Within r2SCAN, Ce2N2Cl5 (space group #65) (pressure: 4 GPa) is found to have a volume per atom of 24.1 Å³/atom.